First-principles data

interface-adjacent H interstitial in the Al2SiO5/GaN(0001) heterostructure, in GaN, 0.3 Å from interface 2 on its N face (000-1) facing Al2SiO5, relaxed with 1 N bond(s) at charge +1 and 1 Si bond(s) at charge -1 by TASK (remark: one site in one model; a metastable level in HSE06; the H stays a proton, with its electrons on the stack's own atoms; the same calculation in HSE06 missed its lab check) → thermodynamic charge transition level ε(0/-1) referenced to the GaN valence band maximum 1.71 eV
an O vacancy near the interface of Al2O3 on GaN(0001), 2.7 Å into the amorphous Al2O3 from interface 1, the Ga face, (0001), of GaN against Al2O3 by HISS (remark: one site in one model; a metastable level in HSE06; a nearby site is lower; a lower state of another sort isn't counted; the carrier is trapped on other atoms nearby; the same calculation in HSE06 missed its lab check) → thermodynamic charge transition level ε(+1/0) referenced to the GaN valence band maximum 3.40 eV
an O vacancy with added H near the interface of SiO2 on the polar faces of GaN, 1.4 Å into the amorphous SiO2 from interface 2, the N face, (000-1), of GaN against SiO2 by DFT-HSE06 (remark: one site in one model; a metastable level; the passivant doesn't stay bonded at the defect; a nearby site is lower; a lower state of another sort isn't counted; this method missed its lab check) → thermodynamic charge transition level ε(+2/+1) referenced to the GaN valence band maximum 0.91 eV
N dangling bond + F, backed by two Si, near the interface of Si3N4 on polar GaN faces, depth 5.4 Å in a-Si3N4 from interface 1 with the Ga face (0001) of GaN by DFT-HSE06 (remark: one site in one model; the glass itself may hold the carrier; a lower structure may be missing; the passivant doesn't stay bonded at the defect; the defect moves or rebonds away from this site; a nearby site is lower; a lower state of another sort isn't counted; this method missed its lab check) → thermodynamic charge transition level ε(0/-1) referenced to the GaN valence band maximum 0.57 eV
a Ga vacancy near the interface of HfO2 on GaN(0001), 6.1 Å into the GaN from interface 1, the Ga face, (0001), of GaN against HfO2, at a site bonded to 4 N by HISS (remark: one site in one model; a metastable level in HSE06; a broken-symmetry spin state; the same calculation in HSE06 missed its lab check) → thermodynamic charge transition level ε(+1/0) referenced to the GaN valence band maximum 1.26 eV